Ga2AlP3 (space group Cc, no. 9) by GFN1-xTB (tight binding) → V/N 22 A^3/atom
Pb3Si3N8 (space group P-6, no. 174) by MACE-MPA-0+D3(BJ) (machine-learned potential) → K0 78 GPa
Tl2CO3 (space group C2/m, no. 12), (010) biaxial strain, ε = +4.5% by r²SCAN → calculated Eg^dir 2.728 eV
VWC2 (space group Pmm2), -1.5% biaxial strain in the (001) plane by MACE-MPA-0 (machine-learned potential) → E(ε) − E(0) 10.69 meV per atom, average in-plane normal stress (+ tensile, − compressive) -11.79 GPa
CoCu (space group Imma, no. 74) by MEAM (force field) → modulus of rigidity (Hill average) 70.80 GPa, Young's modulus E in the Hill approximation 187.8 GPa, highest zone-center phonon frequency of the computed cell 239.8 1/cm, total energy with respect to the R-3m-ordered phase 30.62 meV per atom, VRH Poisson's ratio 0.326, longitudinal acoustic velocity (polycrystalline average) 5.606 km/s
TaInO2 (space group P-6m2, no. 187) by PW91 → ΔHf -1.9 eV per atom
MnSe2 (space group Pa-3, no. 205) by SevenNet-l3i5 (machine-learned potential) → V/N 20 A^3/atom
Sn2Si3C2Ge3 (space group R3m), -1.2% biaxial strain in the (0001) plane by SevenNet-l3i5 (machine-learned potential) (remark: doubtful: it relaxed to a cell whose proportions differ from the given one's by over 8%) → E(ε) − E(0) 0.753 meV per atom, average in-plane normal stress (+ tensile, − compressive) -0.546 GPa
Pb2SSe (space group C2/c) by LDA (remark: doubtful: the gap is so narrow that the bands may be inverted) → electron band mass 0.11 m0
Cd4PTe2Br (space group Pmm2, no. 25) by PBE → V/N 34 A^3/atom
Co2NiIn3 (space group P-3m1, no. 164) by PBE → V/N 16 A^3/atom
PbSnO3 (space group P4mm, no. 99) by PBEsol → density ρ 9.034 g/cm³, average distance from each atom to its closest neighbor 2.137 Å, a-axis lattice constant 4.078 Å, mean distance d_avg of the 5 nearest atoms from the Sn site 2.045 Å; vs experimental value: PbSnO3 (phase not stated): density 8.1 g/cm³